Calculated properties

Calculations on the reaction IrF6(g) + 8 Al(CH3)2Cl(g) → IrAl(s) + 4 Al(CH3)Cl2(g) + 3 Al(CH3)F2(g) + 9 CH3(g) with CCSD(T) with measured sublimation enthalpies and rev-vdW-DF2's formation energy of the solid yield a ΔH(298 K) of reaction of -2.31 eV. Calculations on In-substituted SiGe (F-43m, 1.56% In occupancy on the Si site, 3.7×10²⁰ cm⁻³) (chemically ordered alloy, periodic neutral impurities, r2SCAN lattice of the undoped host, spin-orbit coupling neglected) with r2SCAN (remark: not checked against measurements) yield a free holes per dopant of 1. With LAK on r²SCAN geometries, we obtain for an O atom (bonded to 3 In; 3.70 Å from the defect) at an O vacancy (charge 0; the missing O was bonded to 1 In and 2 Ga; nearest metals Ga at 2.0 Å, In at 2.0 Å, Ga at 2.7 Å, Ga at 3.2 Å and In at 3.5 Å) in amorphous In-Ga-O with In:Ga = 3:1 (remark: such values missed their lab check; a learned potential made the glass) a ¹⁷O quadrupolar coupling constant C_Q of 5.48 MHz. Calculations on the gas-phase dissociation ZrMe4 → ZrMe3 + CH3 with PBE0-D3(BJ)//ωB97X-D3(BJ) (remark: not checked against measurements) yield a bond dissociation energy (BDE) at 0 K of 3.12 eV.